Calculations on HfOS [P4/nmm, #129] (wavelength: 355, thickness: 2000, diameter: 80, bias: 5, gap: HSE06, bands: semilocal) with a photodiode's simulation (drift-diffusion, with HSE06's gap and AMSET on r²SCAN's bands) yield a photodetector bandwidth of 5.24 GHz, a quantum efficiency η at λ = 355 nm of 100 %, a bandwidth-efficiency product of 5.24 GHz and a photodiode saturation current density of 647.8 A/cm².
With r²SCAN, intrinsic part, bands filled at 300 K, we obtain for HfTa2C2 [Immm, #71] a r²SCAN intrinsic SHC for a spin current polarized along its flow direction of 280 ħ/e S/cm and a spin Hall conductivity (r2SCAN) of -827 ħ/e S/cm.
With r²SCAN+rVV10, we obtain for K3TlF6 [P21/c] a computed bandgap of 4.49 eV.
Calculations on LaCuO2 [Pnma] with DFT-r2SCAN yield a κ_lat along the a axis at 300 K from the phonon Boltzmann equation in r2SCAN of 3.16 W/(m K), a lattice contribution to the thermal conductivity along b at 300 K (Boltzmann transport, r2SCAN meta-GGA) of 5.55 W/(m K), a c-axis lattice thermal conductivity at 300 K from the Boltzmann transport equation with r2SCAN of 4.42 W/(m K), a thermal-conductivity-weighted median phonon mean free path at 300 K from r2SCAN BTE calculations of 31.7 nm, a direction-averaged phonon thermal conductivity of the isotopically pure crystal at 300 K from the Boltzmann transport equation with r2SCAN of 4.40 W/(m K) and a four-phonon (4ph) share of scattering among the phonons responsible for heat transport at 300 K from the Peierls–Boltzmann equation in r2SCAN of 14.6 %.
With perturbation theory (r²SCAN), we obtain for PdGeS [P213, #198] (temperature: 600, bands: hse06, carriers: holes, doping: 19) an AMSET input high-frequency relative permittivity of 24.9.
With r²SCAN+rVV10, we obtain for a (10-12)-oriented surface of K2Cu3Se3 [P63/mcm, #193] an E_surf of 0.35 J/m^2.
Calculations on Ag2WO4 [Pnnm, #58] with DFT-r2SCAN yield a computed EP at the smallest direct gap of 0.00 eV.
With r²SCAN+U, we obtain for LiPdCrO4 [P4122, #91] a shear modulus of 63 GPa and a Young's modulus (Y) of 164 GPa.
With DFT-HSE06, we obtain for chalcopyrite MgSnAs2 a net magnetic moment μ of 0.00 μB/atom.
With DFT-r2SCAN, we obtain for LiSrAlSb2 [P2/m] a net magnetic moment μ of 0.00 μB/atom.
Calculations on In6WO12 [R-3] with DFT-r2SCAN yield a ΔHf of -1.65 eV/atom.
With DFT-r2SCAN, we obtain for LaInN2 [R-3m] a density of 7.61 g/cm^3, an energy relative to the most stable decomposition products of 103 meV/atom and an E_coh per atom of 4.69 eV/atom.
Calculations on RbLiMg5Zn2Te8 [Cm, #8] with HSEsol yield a high-frequency dielectric constant ε∞ of 4.16, a lowest zone-center optical phonon frequency of 36 1/cm and a maximum phonon frequency ω_max at Γ (with NAC) of 370 1/cm.
With r²SCAN+rVV10, we obtain for MgIn2SnN4 [Pmn21] a net magnetic moment μ of 0.00 μB/atom.
Calculations on YCu2Ge2 [I4/mmm, #139] (spin-orbit: if heavy) with DFT-r2SCAN yield a r2SCAN resistivity of a square wire of width 8 nm at 300 K, including any spin-orbit correction of 36.7 uOhm cm.
With G0W0 with spin-orbit coupling, we obtain for Mg2InSbTe2 [R3m, #160] a computed bandgap of 1.33 eV.
Calculations on SnGe2N4 [R-3m, #166] with DD-RSH-CAM with spin-orbit coupling yield a computed bandgap of 3.44 eV.
With DFT-HSE06, we obtain for In16O17 [Cm, #8] a computed bandgap of 1.85 eV.
Calculations on Rb2MnZr3O2F12 [Imm2, #44] with r²SCAN+U+rVV10 yield a ΔHf of -3.67 eV/atom.
With the Boltzmann equation for a metal (r²SCAN, scaled by Ziman's formula, with PBEsol's spin-orbit correction), we obtain for ScHf2ZrC3N [R3m] (spin-orbit: if heavy) a r2SCAN Ziman electron-phonon resistivity at 77 K, SOC-corrected where applicable of 1.49 uOhm cm.
Calculations on AlBO3 [C2/c, #15] with G0W0@r²SCAN yield a computed Eg^dir (G0W0+SOC) of 8.58 eV and a computed Eg,dir − Eg (G0W0+SOC) of 0.00 eV.
Calculations on LiV3B8 [P6/mmm, #191] with DFT-r2SCAN yield a net magnetic moment μ of 0.00 μB/atom.
Calculations on Ti4CO3 [Pm-3m, #221] with DFT-r2SCAN yield a compression modulus of 238 GPa.
Calculations on Rb6BaPb8O12 [R3, #146] (temperature: 300) with DFT-r2SCAN yield a lattice thermal conductivity along the most conductive direction at 300 K (BTE, r2SCAN) of 0.85 W/(m K), a direction-averaged phonon thermal conductivity of the isotopically pure crystal at 300 K from the Boltzmann transport equation with r2SCAN of 0.83 W/(m K), a four-phonon (4ph) share of scattering among the phonons responsible for heat transport at 300 K from the Peierls–Boltzmann equation in r2SCAN of 9.5 %, a thermal-conductivity-weighted median phonon mean free path at 300 K from r2SCAN BTE calculations of 34.4 nm, a κ_lat along the a axis at 300 K from the phonon Boltzmann equation in r2SCAN of 0.85 W/(m K) and a lattice contribution to the thermal conductivity along b at 300 K (Boltzmann transport, r2SCAN meta-GGA) of 0.85 W/(m K).